Computed values

Task: estimate the HSE06 result for triclinic Ca₁₂Te₄O₂₅ (space group P1).
Answer: computed minimum vertical gap between the valence and conduction bands 4.64 eV and computed band gap with SOC 4.64 eV

Q: What does HSE06 give for monoclinic Pt₃SrO₆ (space group C2/m)?
A: The computed minimum vertical gap between the valence and conduction bands is 1.84 eV.

Task: estimate the HSE06 result for As2S3 (space group I213).
Answer: computed minimum vertical gap between the valence and conduction bands 3.23 eV
As measured, As2S3 (phase not stated) has a smallest direct gap of 2.9 eV (single crystal, optical absorption and reflectivity).

Q: What does HSE06 give for trigonal Zr₃MnCa₂O₉ (space group P-3)?
A: The computed minimum vertical gap between the valence and conduction bands is 4.90 eV.